First-principles data

compound	system	method	nearest surface Cu distance from adsorbate Al [angstrom]	shortest bond from adsorbate Al to surface Al [angstrom]	nearest surface Al distance from adsorbate N [angstrom]	longest intra-adsorbate Al-C bond length [angstrom]	longest C–C bond in the adsorbed species [angstrom]	longest intra-adsorbate Al-N bond length [angstrom]
Al(iPr-amd)(CH3) adsorbed on Al/Cu-terminated θ-CuAl2(101)	iPr-amd: N,N'-diisopropylacetamidinate	rev-vdW-DF2	2.39	2.94	2.09	2.46	1.53	2.08